Computed values

With harmonic transition-state theory on rev-vdW-DF2, we obtain for *CH2CH(CH2)O → *CH2CH(CH)O + *H over Mo(111) (remark: this method missed its lab check on barriers) a lg(k_fwd/s⁻¹) at 200 °C of 6.8, a lg(k_fwd/s⁻¹) at 300 °C of 7.8, a lg(k_fwd/s⁻¹) at 400 °C of 8.6 and a common logarithm of the rate constant of the back reaction in s⁻¹ per site, at 300 °C and unit coverages of 4.8.
With harmonic transition-state theory on optB88-vdW//rev-vdW-DF2, we obtain for Cl atom transfer from adsorbed CH3Cl to the Si-terminated (112) surface of tetragonal MoSi2, leaving CH3* (remark: the same calculation in rev-vdW-DF2 missed its lab check on barriers) a lg(k_fwd/s⁻¹) at 200 °C of 5.9, a lg(k_fwd/s⁻¹) at 300 °C of 6.9, a lg(k_fwd/s⁻¹) at 400 °C of 7.7, a common logarithm of the rate constant of the back reaction in s⁻¹ per site, at 300 °C and unit coverages of -13.2 and a log10 of the probability of reaction per surface impingement from the gas at 300 °C of -4.3.
Calculations on *CH2CNHCH → *CH2CNHC + *H over Rh(111) with harmonic transition-state theory on RPBE//rev-vdW-DF2 yield a lg(k_fwd/s⁻¹) at 200 °C of 4.3, a lg(k_fwd/s⁻¹) at 300 °C of 5.9, a lg(k_fwd/s⁻¹) at 400 °C of 7.0 and a common logarithm of the rate constant of the back reaction in s⁻¹ per site, at 300 °C and unit coverages of 7.5.
With harmonic transition-state theory on rev-vdW-DF2, we obtain for Ta(NH)F* → TaNF* + H* on the N-terminated ε-TaN(10-11) surface (remark: this method missed its lab check on barriers) a lg(k_fwd/s⁻¹) at 200 °C of 6.7, a lg(k_fwd/s⁻¹) at 300 °C of 7.8, a lg(k_fwd/s⁻¹) at 400 °C of 8.5 and a common logarithm of the rate constant of the back reaction in s⁻¹ per site, at 300 °C and unit coverages of 0.5.
With harmonic transition-state theory on rev-vdW-DF2, we obtain for the reaction C2* → 2 C* on Mo/N-terminated β-Mo2N(001) (remark: this method missed its lab check on barriers; the saddle has no imaginary mode on a rigid slab; a lower path, on which other bonds change too, may exist) a lg(k_fwd/s⁻¹) at 200 °C of -6.5, a lg(k_fwd/s⁻¹) at 300 °C of -3.1, a lg(k_fwd/s⁻¹) at 400 °C of -0.7 and a common logarithm of the rate constant of the back reaction in s⁻¹ per site, at 300 °C and unit coverages of -16.8.
With harmonic transition-state theory on rev-vdW-DF2, we obtain for c-[C(CH(CH2)2)CCHC(CH3)(O)CCH]* → c-[C(CH(CH)(CH2))CCHC(CH3)(O)CCH]* + H* on Ru(10-15) (remark: this method missed its lab check on barriers) a lg(k_fwd/s⁻¹) at 200 °C of 8.8, a lg(k_fwd/s⁻¹) at 300 °C of 9.5, a lg(k_fwd/s⁻¹) at 400 °C of 10.0 and a common logarithm of the rate constant of the back reaction in s⁻¹ per site, at 300 °C and unit coverages of 5.4.
Calculations on dissociation of adsorbed SiHCH3 into SiCH3* and H* on Si-terminated CoSi2(111) with harmonic transition-state theory on optB88-vdW//rev-vdW-DF2 (remark: the same calculation in rev-vdW-DF2 missed its lab check on barriers; the barrier may be too low, as DFT didn't follow the whole path) yield a lg(k_fwd/s⁻¹) at 200 °C of 4.2, a lg(k_fwd/s⁻¹) at 300 °C of 5.7, a lg(k_fwd/s⁻¹) at 400 °C of 6.7 and a common logarithm of the rate constant of the back reaction in s⁻¹ per site, at 300 °C and unit coverages of 5.0.
With harmonic transition-state theory on optB88-vdW//rev-vdW-DF2, we obtain for the surface reaction SiH3SiH(a) → SiH3(a) + SiH(a) over Ni-terminated Ni2Si(100) (δ phase, axes b < a < c) (remark: the same calculation in rev-vdW-DF2 missed its lab check on barriers) a lg(k_fwd/s⁻¹) at 200 °C of 11.0, a lg(k_fwd/s⁻¹) at 300 °C of 11.3, a lg(k_fwd/s⁻¹) at 400 °C of 11.5 and a common logarithm of the rate constant of the back reaction in s⁻¹ per site, at 300 °C and unit coverages of 7.4.
Calculations on cyclo[CCCH2CHCCHCH2CH]* → cyclo[CCCH2CHCCCH2CH]* + H* on Ir(111) with harmonic transition-state theory on RPBE//rev-vdW-DF2 yield a lg(k_fwd/s⁻¹) at 200 °C of 6.9, a lg(k_fwd/s⁻¹) at 300 °C of 8.0, a lg(k_fwd/s⁻¹) at 400 °C of 8.8 and a common logarithm of the rate constant of the back reaction in s⁻¹ per site, at 300 °C and unit coverages of 6.5.
Calculations on the surface step cyclo[CH(SiI)CHCHCHCH]* → cyclo[CH(Si)CHCHCHCH]* + I* on the Ru/Si-terminated CsCl-type RuSi(110) surface with harmonic transition-state theory on RPBE//rev-vdW-DF2 (remark: close to its periodic image, so may depend on the cell's size; the barrier may be far too high, as the path may not begin at the reactant's lowest pose; DFT didn't follow the whole path) yield a lg(k_fwd/s⁻¹) at 200 °C of 4.6, a lg(k_fwd/s⁻¹) at 300 °C of 6.0, a lg(k_fwd/s⁻¹) at 400 °C of 6.9 and a common logarithm of the rate constant of the back reaction in s⁻¹ per site, at 300 °C and unit coverages of 8.5.
Calculations on C2H2_ad → 2 CH_ad on Hf/N-terminated HfN(100) with harmonic transition-state theory on rev-vdW-DF2 (remark: this method missed its lab check on barriers; the program warned about an electronic state) yield a lg(k_fwd/s⁻¹) at 200 °C of -13.6, a lg(k_fwd/s⁻¹) at 300 °C of -9.0, a lg(k_fwd/s⁻¹) at 400 °C of -5.8, a common logarithm of the rate constant of the back reaction in s⁻¹ per site, at 300 °C and unit coverages of 4.2 and a log10 of the probability of reaction per surface impingement from the gas at 300 °C of -9.9.
With harmonic transition-state theory on rev-vdW-DF2, we obtain for the reaction Al(CH3CH(CH2)CH3)(Me-amd)* → Al(Me-amd)* + CH3CH(CH2)CH3* on Al/Rh-terminated RhAl(110) (Me-amd: N,N'-dimethylacetamidinate) (remark: this method missed its lab check on barriers) a lg(k_fwd/s⁻¹) at 200 °C of 7.5, a lg(k_fwd/s⁻¹) at 300 °C of 8.6, a lg(k_fwd/s⁻¹) at 400 °C of 9.4 and a common logarithm of the rate constant of the back reaction in s⁻¹ per site, at 300 °C and unit coverages of 7.9.
Calculations on the reaction HCHO* → HCO* + H* on Al/Sc-terminated Al3Sc(111) with harmonic transition-state theory on r²SCAN+rVV10//rev-vdW-DF2 (remark: the same calculation in rev-vdW-DF2 missed its lab check on barriers) yield a lg(k_fwd/s⁻¹) at 200 °C of 3.7, a lg(k_fwd/s⁻¹) at 300 °C of 5.4, a lg(k_fwd/s⁻¹) at 400 °C of 6.5, a common logarithm of the rate constant of the back reaction in s⁻¹ per site, at 300 °C and unit coverages of 8.0 and a log10 of the probability of reaction per surface impingement from the gas at 300 °C of 0.0.
Calculations on the fragmentation of adsorbed Al(C2H5)F into AlF and C2H5 adspecies on Al-terminated Al3Ti(110) with harmonic transition-state theory on optB88-vdW//rev-vdW-DF2 (remark: the same calculation in rev-vdW-DF2 missed its lab check on barriers) yield a lg(k_fwd/s⁻¹) at 200 °C of 7.4, a lg(k_fwd/s⁻¹) at 300 °C of 8.3, a lg(k_fwd/s⁻¹) at 400 °C of 9.0 and a common logarithm of the rate constant of the back reaction in s⁻¹ per site, at 300 °C and unit coverages of 12.7.
With harmonic transition-state theory on r²SCAN+rVV10//rev-vdW-DF2, we obtain for the dissociation of adsorbed CHOH into adsorbed COH and H on the Al/Ni-terminated NiAl(110) surface (remark: the same calculation in rev-vdW-DF2 missed its lab check on barriers) a lg(k_fwd/s⁻¹) at 200 °C of 7.4, a lg(k_fwd/s⁻¹) at 300 °C of 8.6, a lg(k_fwd/s⁻¹) at 400 °C of 9.4 and a common logarithm of the rate constant of the back reaction in s⁻¹ per site, at 300 °C and unit coverages of 6.0.
Calculations on the reaction Al(CH3CH(CH2)CH3)3Br* → Al(CH3CH(CH2)CH3)2Br* + CH3CH(CH2)CH3* on Al-terminated Al3Ta(110) with harmonic transition-state theory on rev-vdW-DF2 (remark: this method missed its lab check on barriers; only an estimate, as no saddle converged) yield a lg(k_fwd/s⁻¹) at 200 °C of 7.4, a lg(k_fwd/s⁻¹) at 300 °C of 8.3, a lg(k_fwd/s⁻¹) at 400 °C of 8.9 and a common logarithm of the rate constant of the back reaction in s⁻¹ per site, at 300 °C and unit coverages of 3.9.
Calculations on the reaction AlH2(N(CH3)2)* → AlH2* + N(CH3)2* on Al-terminated γ-TiAl(110) with harmonic transition-state theory on RPBE//rev-vdW-DF2 yield a lg(k_fwd/s⁻¹) at 200 °C of 5.1, a lg(k_fwd/s⁻¹) at 300 °C of 6.6, a lg(k_fwd/s⁻¹) at 400 °C of 7.6, a common logarithm of the rate constant of the back reaction in s⁻¹ per site, at 300 °C and unit coverages of 9.4 and a log10 of the probability of reaction per surface impingement from the gas at 300 °C of 0.0.
Calculations on the reaction Ru(CH3C(O)CC(CH3)O)(acac)(CO)2* → Ru(acac)(CO)2* + CH3C(O)CC(CH3)O* on Al-terminated RuAl(100) (acac: acetylacetonate) with harmonic transition-state theory on RPBE//rev-vdW-DF2 (remark: a bond is so stretched that an adsorbate may be little more than its pieces; the barrier may be too low, as DFT didn't follow the whole path) yield a lg(k_fwd/s⁻¹) at 200 °C of 8.0, a lg(k_fwd/s⁻¹) at 300 °C of 8.9 and a lg(k_fwd/s⁻¹) at 400 °C of 9.6.
Calculations on the reaction iPr-amd* + HI* → HiPr-amd* + I* on Cu(111) (HiPr-amd: N,N'-diisopropylacetamidine, iPr-amd: N,N'-diisopropylacetamidinate) with harmonic transition-state theory on RPBE//rev-vdW-DF2 (remark: probably too high; no saddle, as the path falls straight to the products) yield a 200 °C forward rate constant per site at unit coverages, log10(k/s⁻¹) of 11.5, a 300 °C forward rate constant per site at unit coverages, log10(k/s⁻¹) of 11.7, a 400 °C forward rate constant per site at unit coverages, log10(k/s⁻¹) of 11.9 and a common logarithm of the rate constant of the back reaction in s⁻¹ per site, at 300 °C and unit coverages of -3.6.
With harmonic transition-state theory on RPBE//rev-vdW-DF2, we obtain for the reaction SiH2I2* → SiH2I* + I* on Si-terminated ZrSi2(021) (axes c < a < b) (remark: the reactant is unbound in this method, so this means little) a lg(k_fwd/s⁻¹) at 200 °C of 13.0, a lg(k_fwd/s⁻¹) at 300 °C of 13.1 and a lg(k_fwd/s⁻¹) at 400 °C of 13.1.
With harmonic transition-state theory on optB88-vdW//rev-vdW-DF2, we obtain for the surface reaction COH(a) → OH(a) + C(a) over Al-terminated CuAl2(001) (θ phase) (remark: the same calculation in rev-vdW-DF2 missed its lab check on barriers) a lg(k_fwd/s⁻¹) at 200 °C of 9.5, a lg(k_fwd/s⁻¹) at 300 °C of 10.0, a lg(k_fwd/s⁻¹) at 400 °C of 10.4 and a common logarithm of the rate constant of the back reaction in s⁻¹ per site, at 300 °C and unit coverages of -4.3.
Calculations on dissociation of cyclic CH(SiI2)CHCHCHCH* into (Cp)* + SiI2* on Si-terminated Mo3Si(110) with harmonic transition-state theory on rev-vdW-DF2 (remark: this method missed its lab check on barriers; the barrier may be too low, as DFT didn't follow the whole path; the barrier may be far too high, as the path may not begin at the reactant's lowest pose) yield a lg(k_fwd/s⁻¹) at 200 °C of 2.9, a lg(k_fwd/s⁻¹) at 300 °C of 4.8, a lg(k_fwd/s⁻¹) at 400 °C of 6.2 and a common logarithm of the rate constant of the back reaction in s⁻¹ per site, at 300 °C and unit coverages of 5.4.
Calculations on dissociation of adsorbed SiFI2 into SiI2* and F* on Si-terminated NbSi2(10-12) with harmonic transition-state theory on rev-vdW-DF2 (remark: this method missed its lab check on barriers) yield a lg(k_fwd/s⁻¹) at 200 °C of 6.5, a lg(k_fwd/s⁻¹) at 300 °C of 7.6 and a lg(k_fwd/s⁻¹) at 400 °C of 8.3.
Calculations on the reaction SiF3CH3* → CH3* + SiF3* on Si-terminated TaSi2(10-12) with harmonic transition-state theory on optB88-vdW//rev-vdW-DF2 (remark: the same calculation in rev-vdW-DF2 missed its lab check on barriers) yield a lg(k_fwd/s⁻¹) at 200 °C of -7.4, a lg(k_fwd/s⁻¹) at 300 °C of -4.2, a lg(k_fwd/s⁻¹) at 400 °C of -1.9, a common logarithm of the rate constant of the back reaction in s⁻¹ per site, at 300 °C and unit coverages of -4.6 and a log10 of the probability of reaction per surface impingement from the gas at 300 °C of -16.4.